DFT results

When C on Si's site next to Ge on Si's site in alpha-quartz SiO2 [P3221] (net spin 0 μB at charge 0 and 1 μB at charge -1) is calculated with HISS (remark: one charge is never the lowest (negative U); one vibration describes it poorly; from an extrapolated curve; such values missed their lab check), the S (q = -1, from the q = 0 geometry) is 81.